| Compound | System | Method | Remark | Quadrupole coupling constant C_Q of ¹¹⁵In [MHz] |
|---|---|---|---|---|
| low-density non-crystalline InGaZnO4 (mass density 5.24 g/cm³) | In atom (bonded to 5 O; 3.44 Å from the defect) at interstitial H (charge -1; as H on metal; nearest metals Ga at 1.6 Å, Zn at 1.8 Å, Ga at 3.0 Å, Zn at 3.2 Å and Ga at 3.3 Å) | HSE06 on r2SCAN geometries | such values missed their lab check, which had only other elements; a learned potential made the glass; usually not the lowest form at this charge | -206 |